Calculated properties

compound & space group & theory & result \\
\hline
InLu2Ni2 & P4/mbm, No. 127 & r²SCAN & size of the Ni NMR quadrupolar coupling CQ 26.2 MHz; max. NQR freq. (Ni) 13.1 MHz; Vzz at the In nucleus 10.7 ×10²¹ V/m²; (Vxx − Vyy)/Vzz at the In site 0.00; size of the In NMR quadrupolar coupling CQ 200 MHz; max. NQR freq. (In) 33.3 MHz \\
MnSbTe4 & C2/m, No. 12 & r2SCAN+rVV10 & size of the Sb NMR quadrupolar coupling CQ 50.1 MHz; max. NQR freq. (Sb) 14.0 MHz \\
Al3Cu2PdZr3 & P-62m, No. 189 & r²SCAN & size of the Pd NMR quadrupolar coupling CQ 82.2 MHz; max. NQR freq. (Pd) 24.6 MHz; Vzz at the Cu nucleus -3.00 ×10²¹ V/m²; (Vxx − Vyy)/Vzz at the Cu site 0.00; size of the Cu NMR quadrupolar coupling CQ 16.0 MHz; max. NQR freq. (Cu) 7.98 MHz \\
ordered Hf0.5Ti0.5CuSi2 & P4mm, No. 99 & r²SCAN & size of the Ti NMR quadrupolar coupling CQ 8.16 MHz; max. NQR freq. (Ti) 1.75 MHz; Vzz at the Cu nucleus -1.09 ×10²¹ V/m²; (Vxx − Vyy)/Vzz at the Cu site 0.48; size of the Cu NMR quadrupolar coupling CQ 5.82 MHz; max. NQR freq. (Cu) 3.02 MHz \\
Al3Hf2NiRh2Ti & Amm2, No. 38 & r²SCAN & size of the Ti NMR quadrupolar coupling CQ 14.3 MHz; max. NQR freq. (Ti) 3.05 MHz; Vzz at the Ni nucleus 3.98 ×10²¹ V/m²; (Vxx − Vyy)/Vzz at the Ni site 0.06; size of the Ni NMR quadrupolar coupling CQ 15.6 MHz; max. NQR freq. (Ni) 7.80 MHz \\
Br3Cl4HK8 & R-3m, No. 166 & r2SCAN+rVV10 & size of the Br NMR quadrupolar coupling CQ 9.28 MHz; max. NQR freq. (Br) 4.65 MHz \\
V2MnRu5 & I4/mmm & r²SCAN & size of the Mn NMR quadrupolar coupling CQ 3.11 MHz; max. NQR freq. (Mn) 0.932 MHz \\
SrPd(SO4)2 & R-3 & r²SCAN & size of the S NMR quadrupolar coupling CQ 0.444 MHz; max. NQR freq. (S) 0.222 MHz \\
CsCa3Cu4Cl12 & R32 & r2SCAN+U+rVV10 & size of the Ca NMR quadrupolar coupling CQ 0.270 MHz; max. NQR freq. (Ca) 0.055 MHz \\
cesium manganese bromide & P6_3/mmc, No. 194 & r2SCAN+U+rVV10 & size of the Mn NMR quadrupolar coupling CQ 2.13 MHz; max. NQR freq. (Mn) 0.639 MHz; Vzz at the Br nucleus -12.0 ×10²¹ V/m²; (Vxx − Vyy)/Vzz at the Br site 0.56; size of the Br NMR quadrupolar coupling CQ 89.5 MHz; max. NQR freq. (Br) 47.1 MHz \\
BaNi2Zn9 & I4_1/amd, No. 141 & r²SCAN & size of the Ni NMR quadrupolar coupling CQ 10.4 MHz; max. NQR freq. (Ni) 5.25 MHz \\
Au6Pd2Zr & C2/m, No. 12 & r²SCAN & size of the Pd NMR quadrupolar coupling CQ 69.3 MHz; max. NQR freq. (Pd) 20.8 MHz \\